DFT results

compound & symmetry & case & theory & remark & result \\
\hline
Ta2Hf2SSe7 & P3m1 & V_Se^0 defect (site 4 of 7), supercell of 36 atoms & r²SCAN & doubtful: the cell's symmetry or starting geometry may have kept it from a lower structure & DOS near EF (about ±0.4 eV) 0.484 states/eV per atom \\
Mo2TiHfN4 & C2/m & (010) surface, 5.8-Å-thick slab & HSE & - & calculated energy gap 0.00 eV \\
HfY2CaP4 & P2/m & - & HISS & - & DOS near EF (about ±0.4 eV) 0.069 states/eV per atom \\
Ta4W5 & I4/mmm & - & HSE12s & - & DOS near EF (about ±0.4 eV) 0.603 states/eV per atom \\
Pd3Se4 & C2/m & - & GGA-PBEsol & without LO-TO splitting & highest phonon wavenumber at q = 0 (without LO–TO splitting) 213 cm^-1 \\
Sb2Se2Te & R3m & S_Te defect, substitution level 1/7 & r2SCAN+D3(BJ)+SOC & doubtful: it includes the strain energy of another functional's geometry & substitutional energy -0.18 eV \\
NbSrNO2 & P4mm & As_N defect, substitution level 1/8 & rev-vdW-DF2 & doubtful: it includes the strain energy of another functional's geometry & substitutional energy 2.37 eV \\
Mg2Ag5Cu & Pbam & Au substituting for Mg, 1 in 8 & vdW-DF3-opt2 & doubtful: it includes the strain energy of another functional's geometry & substitutional energy 0.42 eV \\
CuGdO2 & R-3m & - & HISS & - & calculated energy gap 4.30 eV \\
ScZr4N4 & I4/m & In substituting for Sc, 1 in 4 & r²SCAN & - & DOS near EF (about ±0.4 eV) 0.380 states/eV per atom \\
Ag2La2O5 & C2/m & - & GGA-PBEsol & - & avg. distance from La to its 8 NNs 2.569 Å \\
InNa5S4 & P2_1/m & Sn_In defect, substitution level 1/4 & DD-r2SCANH & - & calculated maximum bandgap in the neighbourhood of the Fermi energy 2.003 eV; calculated HOMO-LUMO gap 1.596 eV; total spin magnetic moment of the cell 1 μB; largest local magnetic moment (spin contribution) 0.173 μB \\
K2CuSb & Cmcm & Ba substituting for K, 1 in 16 & r²SCAN & - & lattice constant a 10.50 Å; cell parameter along the b axis 7.946 Å; unit cell dimension c 6.237 Å; average distance from the impurity site to the 15 nearest atoms 3.853 Å; relative change in volume per atom 0.059 % \\
CrIn2TeO8 & Cmmm & (010) surface, 10.3-Å-thick slab & MS0 & - & largest local magnetic moment (spin contribution) 2.074 μB \\
Fe2LuSi2 & I4/mmm & (100) surface, 3.9-Å-thick slab & PET-OMat-S (machine-learned potential) & - & surface energy per unit area 1.97 J/m2 \\
NbPt2 & I4/mmm & (110) surface, 11.9 Å film & r²SCAN & - & surface energy per unit area 1.80 J/m2 \\
L12 Pt3Co & - & (111) surface, 11.1-Å-thick slab & r²SCAN & - & mean nearest-neighbour distance 2.684 Å; film thickness (nucleus to nucleus) 8.909 Å; shortest interatomic distance d_min 2.655 Å \\
Sn2Ga3CoLa3 & P-62m & (10-10) surface, 12.8-Å-thick slab & GAM & - & DOS near EF (about ±0.2 eV) 0.771 states/eV per atom \\
InAlBa3O6 & Cmcm & - & r²SCAN & - & theoretical density 6.146 g/cm3; mean nearest-neighbour distance 2.144 Å; lattice constant a 5.694 Å; cell parameter along the b axis 21.67 Å; unit cell dimension c 5.692 Å; avg. distance from In to its 5 NNs 2.153 Å \\
In4RuY5 & P4/mmm & V_Y^0 defect (site 2 of 3), supercell of 40 atoms & r²SCAN & - & largest host-atom relaxation distance 0.314 Å \\
La4Ba & I4/mmm & Ba_La^0 defect (next to 12 La), supercell of 25 atoms & GGA-PBEsol & - & DOS near EF (about ±0.4 eV) 1.504 states/eV per atom \\
Al6Ni3Pt & P3m1 & (11-20) surface, 6.1-Å-thick slab & PBEsol+DMFT & - & maximum dynamically screened moment of a d shell in the paramagnetic state 0.050 μB; largest equal-time local magnetic moment of any d shell 0.954 μB; quasiparticle mass enhancement 1.077 \\
Ti2TaO6 & P4_2/mnm & (001) surface, 13.4-Å-thick slab & GGA-PBEsol & doubtful & E_vac − EF 3.38 eV \\
RhRuZr4 & P4/mmm & - & GGA-PBEsol & without LO-TO splitting & highest phonon wavenumber at q = 0 (without LO–TO splitting) 240 cm^-1 \\